We ran HSE06 on HfAc2Rb2S6 [C2/m, #12] and found that its calculated smallest direct gap is 3.42 eV, its calculated SOC-corrected band gap is 3.36 eV and its calculated spin-orbit-corrected direct band-gap energy is 3.41 eV.

When CaTiWO6 [P-31c] is calculated with HSE06, the calculated E_g is 4.91 eV.

When Cr2MgAg2O8 [Amm2, #38] is calculated with r2SCAN, the bulk modulus divided by modulus of rigidity is 4.44, the longitudinal wave velocity is 4.38 km s⁻¹, the transverse wave speed c_T is 1.82 km s⁻¹, the average sound speed v_avg is 2.06 km s⁻¹, the T_D is 256 K and the minimum lattice contribution to the thermal conductivity is 0.78 W m-1 K-1.

When Ca2KAtO6 [R3, #146] is calculated with r²SCAN shifted to the HSE06 gap, the n_o(589 nm) is 1.91 and the index of refraction for c-polarized light (589 nm) is 1.89.

We ran r²SCAN+rVV10 on CsTlSnCl6 [P312] and found that its electron effective mass is 2.60 m_0.

When Ga2AuCuY [P4/nmm, #129] is calculated with r2SCAN, the d_NN(Cu–Ga) is 2.32 angstrom, the d_NN(Au–Ga) is 2.60 angstrom and the d_NN(Y–Ga) is 3.18 angstrom.

When CeMg2Cu9 [P63/mmc] is calculated with r2SCAN, the shortest Cu–Cu bond length is 2.45 angstrom, the d_NN(Mg–Cu) is 2.85 angstrom and the d_NN(Ce–Cu) is 2.89 angstrom.

We ran r2SCAN on Fe5VHf4 [P4/mmm, #123] and found that its Im ε_inter at ħω = 0.5 eV is 71, its Im ε_inter at ħω = 0.75 eV is 40, its Im ε_inter at ħω = 1 eV is 27, its Im ε_inter at ħω = 1.25 eV is 28, its Im ε_inter at ħω = 1.5 eV is 22 and its Im ε_inter at ħω = 2 eV is 21.

We ran r²SCAN+U on VCr3Li4O8 [P2/m, #10] and found that its conduction-band density-of-states effective mass is 22 m_0, its effective density of states in the conduction band at 300 K is 2.6e+21 per cm³, its energy difference from the first conduction band to the next with the same spin is 1.05 eV, its hole eff. mass is 21 m_0, its hole DOS mass m_dh is 17 m_0 and its valence band effective density of states N_v at 300 K is 1.8e+21 per cm³.

When Pt8Mn2Ta [C2/m, #12] is calculated with r2SCAN, the d_NN(Mn–Pt) is 2.70 angstrom, the shortest Pt–Pt bond length is 2.75 angstrom and the d_NN(Ta–Pt) is 2.75 angstrom.

We ran r²SCAN+rVV10 on NiCsS [C2/m, #12] and found that its Ni-3d N(E_F) per eV per Ni atom is 0.53 and its S-3p N(E_F) per eV per S atom is 0.25.

We ran r2SCAN on Au2PdNb [P4/mmm, #123] and found that its density of states at the Fermi level with spin-orbit coupling is 0.48 per eV per atom.